Compound & Space group & Case & Functional & Remark & Surface energy σ [J m⁻²] \\
\hline
CaMgAgGa & F-43m & (110) facet, 4.9 Å slab & r²SCAN+SOC & doubtful: it includes the strain energy of another functional's geometry & 0.65 \\